DFT results

We ran scalar-relativistic r2SCAN on the isolated neutral He–I diatomic system (lowest unrestricted SCF solution located) and found that its net number of unpaired spins (0.8 Å apart) is 1, its net number of unpaired spins (0.9 Å apart) is 1, its net number of unpaired spins (1 Å apart) is 1, its net number of unpaired spins (1.1 Å apart) is 1, its net number of unpaired spins (1.2 Å apart) is 1 and its net number of unpaired spins (1.3 Å apart) is 1.
When an isolated pair of neutral Sr and Os atoms (lowest electronic state found, spin-unrestricted) is calculated with scalar-relativistic r2SCAN, the net number of unpaired spins (1.4 Å apart) is 0.00, the net number of unpaired spins (1.5 Å apart) is 0.00, the net number of unpaired spins (1.6 Å apart) is 0.00, the net number of unpaired spins (1.8 Å apart) is 2, the net number of unpaired spins (2 Å apart) is 2 and the net number of unpaired spins (2.2 Å apart) is 2.
When an isolated pair of neutral Ar and Rh atoms (lowest electronic state found, spin-unrestricted) is calculated with scalar-relativistic MP2 (remark: unlike r2SCAN's), the net number of unpaired spins (0.35 Å apart) is 1 and the net number of unpaired spins (3 Å apart) is 1.
We ran scalar-relativistic LDA on the isolated neutral Ti–V diatomic system (lowest unrestricted SCF solution located) (remark: unlike r2SCAN's) and found that its net number of unpaired spins (1.4 Å apart) is 3.
We ran scalar-relativistic r2SCAN on the isolated neutral Ni–Sn diatomic system (lowest unrestricted SCF solution located) and found that its net number of unpaired spins (0.7 Å apart) is 2, its net number of unpaired spins (0.8 Å apart) is 2, its net number of unpaired spins (0.9 Å apart) is 2, its net number of unpaired spins (1 Å apart) is 2, its net number of unpaired spins (1.1 Å apart) is 2 and its net number of unpaired spins (1.2 Å apart) is 2.
We ran scalar-relativistic PBE0 on an isolated pair of neutral Ag and Tl atoms (lowest electronic state found, spin-unrestricted) (remark: unlike r2SCAN's) and found that its net number of unpaired spins (1.6 Å apart) is 0.00.
We ran scalar-relativistic Hartree-Fock on an isolated pair of neutral Li and I atoms (lowest electronic state found, spin-unrestricted) (remark: unlike r2SCAN's) and found that its net number of unpaired spins (0.15 Å apart) is 2.
When the isolated neutral Li–Ta diatomic system (lowest unrestricted SCF solution located) is calculated with scalar-relativistic MP2 (remark: unlike r2SCAN's), the net number of unpaired spins (0.4 Å apart) is 0.00 and the net number of unpaired spins (1.6 Å apart) is 0.00.
When an isolated pair of neutral S and Rh atoms (lowest electronic state found, spin-unrestricted) is calculated with scalar-relativistic r2SCAN, the net number of unpaired spins (1.3 Å apart) is 3, the net number of unpaired spins (1.4 Å apart) is 3, the net number of unpaired spins (1.5 Å apart) is 3, the net number of unpaired spins (1.6 Å apart) is 3, the net number of unpaired spins (1.8 Å apart) is 3 and the net number of unpaired spins (2 Å apart) is 3.
When the isolated neutral Ru–Cs diatomic system (lowest unrestricted SCF solution located) is calculated with scalar-relativistic CCSD(T) (remark: unlike r2SCAN's), the net number of unpaired spins (2.4 Å apart) is 1.
When the isolated neutral V–I diatomic system (lowest unrestricted SCF solution located) is calculated with scalar-relativistic ωB97M-V (remark: unlike r2SCAN's), the net number of unpaired spins (0.3 Å apart) is 2, the net number of unpaired spins (0.35 Å apart) is 2, the net number of unpaired spins (1.3 Å apart) is 4, the net number of unpaired spins (1.5 Å apart) is 2 and the net number of unpaired spins (1.6 Å apart) is 2.
We ran scalar-relativistic r2SCAN on an isolated pair of neutral V and As atoms (lowest electronic state found, spin-unrestricted) and found that its net number of unpaired spins (1.2 Å apart) is 4, its net number of unpaired spins (1.3 Å apart) is 4, its net number of unpaired spins (1.4 Å apart) is 4, its net number of unpaired spins (1.5 Å apart) is 4, its net number of unpaired spins (1.6 Å apart) is 2 and its net number of unpaired spins (1.8 Å apart) is 2.
We ran scalar-relativistic PBE0 on the isolated neutral Be–W diatomic system (lowest unrestricted SCF solution located) (remark: unlike r2SCAN's) and found that its net number of unpaired spins (0.25 Å apart) is 2, its net number of unpaired spins (0.3 Å apart) is 2 and its net number of unpaired spins (0.35 Å apart) is 2.
When an isolated pair of neutral Mo and Bi atoms (lowest electronic state found, spin-unrestricted) is calculated with scalar-relativistic r2SCAN (remark: spin-contaminated, so the true ground state's may differ), the net number of unpaired spins (0.5 Å apart) is 1, the net number of unpaired spins (2.2 Å apart) is 3 and the net number of unpaired spins (2.4 Å apart) is 3.
When the isolated neutral Ag–Lu diatomic system (lowest unrestricted SCF solution located) is calculated with scalar-relativistic ωB97M-V (remark: unlike r2SCAN's), the net number of unpaired spins (1.6 Å apart) is 0.00.
We ran scalar-relativistic LDA on the isolated neutral Si–Rb diatomic system (lowest unrestricted SCF solution located) (remark: unlike r2SCAN's) and found that its net number of unpaired spins (0.45 Å apart) is 1, its net number of unpaired spins (0.5 Å apart) is 1, its net number of unpaired spins (0.6 Å apart) is 1, its net number of unpaired spins (1 Å apart) is 1 and its net number of unpaired spins (2.2 Å apart) is 1.